{"compound": "Nb₄N₃", "space_group": "I4/mmm, #139", "system": "Sc on the Nb site (Sc_Nb), lowest-energy inequivalent site", "method": "PBEsol on r2SCAN geometries", "remark": "not checked against measurements", "solution energy of Sc relative to bulk Sc and bulk Nb [eV]": -1.52}
{"compound": "one adsorbed tungsten atom at a step with a triangular microfacet (B type) on the (0001) surface of zirconium", "method": "DFT-PBEsol", "remark": "the same calculation in r2SCAN+rVV10 missed its lab check on barriers; the adatom is metastable, as it's lower once it enters or rearranges the surface; it may sink or react before it hops", "hop barrier on the terrace at the top of the step [eV]": 0.269, "barrier to adatom hopping along the ascending step edge, on the lower terrace side [eV]": 0.247, "downhill hopping barrier across the step, from the upper edge [eV]": 2.247, "Ehrlich-Schwoebel (ES) barrier, hopping mechanism, as descent saddle minus terrace saddle [eV]": 0.449, "step-down diffusion barrier via atomic exchange, relative to the upper-edge site [eV]": 0.090, "ESB for descent by exchange (descent transition state relative to terrace transition state) [eV]": -1.708}
{"compound": "second intermediate species formed as HBr splits the indium–arsenic bond of In(OH)₂(H₂O)-AsH₂ (a cluster mimicking InAs) in aqueous solution", "system": "3 further explicit waters, etchant at 1 mol/L, its parts already together, a path on which the metal first binds the new group; at this point: with the bond whole and a new group other than water on the metal", "method": "ωB97M-V/SMD//B3LYP-D4", "Wiberg bond order between the central In and the leaving As": 0.46, "IAO charge on the leaving As [e]": 0.28}
{"compound": "amorphous ternary oxide containing indium and gallium in a mole ratio of 1 to 2", "system": "O atom (bonded to 1 In and 2 Ga; 3.84 Å from the defect) at an O vacancy holding one H (charge +1; as H on metal; the missing O was bonded to 2 Ga; nearest metals Ga at 1.8 Å, Ga at 2.0 Å, Ga at 2.7 Å, In at 3.3 Å and In at 3.6 Å)", "method": "DFT (r2SCAN)", "remark": "not checked against measurements; a learned potential made the glass; without the cell's charged background, about 0.2 eV higher per unit of positive charge; with the core hole its sign may differ", "O 1s XPS binding energy shift (initial-state approximation) referenced to the mean of all O sites in the defect-free film [eV]": -0.16, "change in the atom's initial-state O 1s binding energy on introducing the defect [eV]": 0.05}
{"compound": "elementary step AlH₃Cl* → AlH₃* + Cl* at the Al/Ru-terminated (110) surface of RuAl", "method": "r2SCAN+rVV10//rev-vdW-DF2", "remark": "this method puts whole depositions too far uphill; the slab's lower magnetic state isn't used", "ΔE of reaction with adsorbates at infinite separation [eV]": -0.27}
{"compound": "gas-phase ligand-exchange reaction AlH(CH₃)₂ + SiH₄ → AlH₂(CH₃) + SiH₃CH₃", "method": "transition-state theory with Eckart tunneling on r2SCAN-D4//ωB97X-D3(BJ)", "remark": "not checked against measurements", "log₁₀ of the rate coefficient in cm³ molecule⁻¹ s⁻¹ at 100 °C in the high-pressure limit": -25.4, "log₁₀ of the rate coefficient in cm³ molecule⁻¹ s⁻¹ at 200 °C in the high-pressure limit": -22.9, "log₁₀ of the rate coefficient in cm³ molecule⁻¹ s⁻¹ at 300 °C in the high-pressure limit": -21.3, "log₁₀ of the rate coefficient in cm³ molecule⁻¹ s⁻¹ at 400 °C in the high-pressure limit": -20.1}
{"compound": "SiF₃N(CH₃)₂* → N(CH₃)₂* + SiF₃* on the Ni/Si-terminated NiSi(010) surface (b < a < c)", "method": "r2SCAN+rVV10//rev-vdW-DF2", "remark": "not checked against measurements", "ΔE of reaction with adsorbates at infinite separation [eV]": -0.75}
{"compound": "gaseous GaMe2(PH3)", "system": "name: dimethyl(phosphine)gallium", "method": "binary-encounter-Bethe (BEB) theory on G0W0 levels//ωB97X-D3(BJ)", "remark": "not checked against measurements", "⟨σ_ion v⟩ for Maxwellian electrons at kT_e = 2 eV [m³/s]": 1.4e-15, "⟨σ_ion v⟩ for Maxwellian electrons at kT_e = 3 eV [m³/s]": 6.7e-15, "⟨σ_ion v⟩ for Maxwellian electrons at kT_e = 5 eV [m³/s]": 3.1e-14, "⟨σ_ion v⟩ for Maxwellian electrons at kT_e = 10 eV [m³/s]": 1.3e-13}
{"compound": "reaction Ir(cod)(Cp)* → Ir(Cp)* + cod* on Ir(211) precovered with 7.7 O per nm²", "system": "1.82 nm² cell, cod: 1,5-cyclooctadiene", "method": "harmonic transition-state theory on RPBE//rev-vdW-DF2", "remark": "may be too fast, as any rise to the separated fragments isn't counted", "log10 of the forward rate constant in s⁻¹ at 200 °C": -6.1, "log10 of the forward rate constant in s⁻¹ at 300 °C": -2.6, "log10 of the forward rate constant in s⁻¹ at 400 °C": -0.1}
{"compound": "HCHO adsorbed on Mo(110) precovered with 2.7 CH2CHCH2 per nm²", "system": "1.12 nm² cell", "method": "rev-vdW-DF2", "remark": "this method missed its lab check on clean surfaces", "energy of adsorption (negative = exothermic) [eV]": -2.20, "change in adsorption energy relative to the clean surface (positive = weaker binding) [eV]": 0.19}
{"compound": "the gas-phase protolysis Rh(CH3O)Cl2 + CH3OH → Rh(CH3O)2Cl + HCl", "method": "PW6B95-D3(BJ)//ωB97X-D3(BJ)", "remark": "the same calculation in ωB97M-V missed its lab check on transition metals' reaction enthalpies", "ΔH_rxn at 298 K [kJ mol⁻¹]": 30.0}
{"compound": "amorphous Ga-Zn oxide (Ga:Zn = 5:1)", "system": "H atom (of a hydroxyl; nearest O at 0.972 and 1.89 Å; its O has Ga at 1.97 Å (which has 4 O), Ga at 2.22 Å (5 O), Zn at 2.22 Å (5 O)) at interstitial H (charge -1; as a hydroxyl; nearest metals Ga at 2.2 Å, Zn at 2.5 Å, Ga at 2.5 Å, Ga at 2.7 Å and Ga at 3.1 Å)", "method": "DFT (r2SCAN)", "remark": "such values missed their lab check, which had only other elements; a learned potential made the glass; metals trap two of the electrons; includes a lasting rearrangement of the glass", "nuclear quadrupole coupling constant C_Q of ²H [MHz]": 0.268, "quadrupole asymmetry parameter η": 0.06}
{"compound": "diamond (carbon)", "system": "S-S pair (S_C–S_C), charge 0, C2h but nearly D3d symmetry", "method": "HSE06 at r2SCAN's lattice", "d(S–S) at the defect [Å]": 1.625}
{"compound": "4H-silicon carbide", "space_group": "P6₃mc, #186", "system": "vanadium on the Si site complexed with F in an interstitial position, 4H polytype, charge -2, spin 1, on the hexagonal site of Si, about Cs symmetry, nucleus: Si with 1 F at 1.86 Å and 4 C at 1.88 to 1.95 Å, 3.08 Å from the atom with the most spin, mean of 2 alike", "method": "r2SCAN on HSE06 geometries", "net unpaired spin inside the atomic Voronoi polyhedron [electrons]": 0.012}
{"compound": "AlTa₂C", "space_group": "P6₃/mmc, #194", "system": "Fe on the Al site (Fe_Al)", "method": "DFT (r2SCAN)", "remark": "not checked against measurements", "solution energy of Fe relative to bulk Fe and bulk Al [eV]": 1.07}
{"compound": "amorphous In-Ga-Zn oxide (In:Ga:Zn = 2:3:1)", "system": "Ga atom (bonded to 5 O; 2.47 Å from the defect) at an O vacancy holding two H (charge +2; as one H on metal and a hydroxyl; the missing O was bonded to 1 In and 2 Ga; nearest metals Ga at 1.8 Å, In at 2.2 Å, Ga at 2.5 Å, Ga at 3.4 Å and Ga at 3.8 Å)", "method": "DFT (r2SCAN)", "remark": "such values missed their lab check; a learned potential made the glass", "⁷¹Ga QCC (C_Q) [MHz]": -15.8, "quadrupole asymmetry parameter η": 0.49}